At the r2SCAN level, Mn$_{2}$SeS in Pmma shows a computed band-gap energy of 1.71 eV.

At the r2SCAN level, AgInCr$_{4}$Se$_{8}$ in F-43m shows a computed band-gap energy of 0.33 eV.

At the HSE06 with spin-orbit coupling level, K$_{3}$NaBi$_{2}$ in P-3m1 shows a computed band-gap energy of 0.00 eV.

At the r2SCAN+rVV10 level, Co$_{5}$SiP$_{2}$ in Amm2 shows a computed band-gap energy of 0.00 eV.

According to PBEsol, Y3FeC in Cmcm has a computed band-gap energy of 0.00 eV.

At the r2SCAN level, InTi$_{4}$N$_{5}$ in P2/m shows a computed band-gap energy of 0.00 eV.

At the r2SCAN level, Sr4S3 in P-3m1 shows a computed band-gap energy of 0.00 eV.

According to r2SCAN, MgAl2TiO6 in P21/c has a computed band-gap energy of 3.53 eV.

According to HSE06, SrNi4O8 in R-3m has a computed band-gap energy of 1.71 eV.

According to G0W0 with spin-orbit coupling, Hg$_{3}$Cd$_{4}$Te$_{6}$I$_{2}$ in Cm has a computed band-gap energy of 1.71 eV.

At the r2SCAN level, Y$_{3}$Fe$_{4}$Ge$_{2}$Si$_{4}$ in Cmmm shows a computed band-gap energy of 0.00 eV.

According to r2SCAN+rVV10, Cu$_{2}$SiO$_{3}$(SeO$_{3}$) in P2$_{1}$/c has a computed band-gap energy of 1.20 eV.

At the HSE06+D3 level, Tl$_{2}$In$_{2}$Se$_{3}$ in P2$_{1}$/c shows a computed band-gap energy of 1.00 eV.

At the r2SCAN level, Ag$_{3}$Sn$_{2}$Ge$_{3}$P$_{6}$ in I-43m shows a computed band-gap energy of 0.33 eV.

At the r2SCAN+rVV10 level, K3Mn5Al2TiO16 in P1 shows a computed band-gap energy of 0.82 eV.

At the HSE06 level, GdAl$_{22}$O$_{34}$ in P-1 shows a computed band-gap energy of 1.49 eV.

At the PBEsol level, Ti5Fe3C in P4/mmm shows a computed band-gap energy of 0.00 eV.

At the r2SCAN+rVV10 level, PtWSe3 in R-3m shows a computed band-gap energy of 0.00 eV.

According to r2SCAN+U, Ba2Ti3V2O9 in Amm2 has a computed band-gap energy of 0.00 eV.

At the HSE06 level, W$_{4}$S$_{9}$ in R3m shows a computed band-gap energy of 2.04 eV.

According to HSE06, Ge$_{3}$N$_{4}$ in P-43m has a computed band-gap energy of 3.16 eV.

At the HSE06 level, RbTlO$_{2}$ in I-42d shows a computed band-gap energy of 1.69 eV.

According to r2SCAN, Cs$_{3}$SiSe$_{3}$ in C2/m has a computed band-gap energy of 2.71 eV.

According to r2SCAN, LaRhH$_{6}$ in R-3m (spin polarization neglected) has a computed band-gap energy of 2.20 eV.

At the r2SCAN level, Ca21Ta10Te41 in C2/m (no spin) shows a computed band-gap energy of 0.00 eV.

According to r2SCAN+U, Co$_{3}$B$_{7}$O$_{13}$I in R3c has a computed band-gap energy of 3.49 eV.

At the PBEsol level, FePtSi$_{2}$ in Pmn2$_{1}$ shows a computed band-gap energy of 0.00 eV.

At the GW (G0W0@r2SCAN) level, Cs$_{2}$NaInBi$_{2}$ in Ibam (start: r²SCAN) shows a computed band-gap energy of 0.93 eV.

According to HSE06, K$_{2}$SnO$_{3}$ in Pnma has a computed band-gap energy of 3.96 eV.

According to HSE06, Cs2SnI4Cl2 in C2/m has a computed band-gap energy of 1.60 eV.

According to HSE06, Ag$_{2}$SnTe$_{3}$ in C2/m has a computed band-gap energy of 0.00 eV. In the lab, Ag2SnTe3 (phase not stated) shows a band gap of 0.08 eV (thermal gap, transport).

At the r2SCAN level, CaMn5Al7 in Imm2 shows a computed band-gap energy of 0.00 eV.